DFT results

double perovskite Cs2NaFeCl6 (Fm-3m); r²SCAN0 (remark: in its own antiferromagnetic order); total magnetic moment per atom: 0.00 Bohr magnetons per atom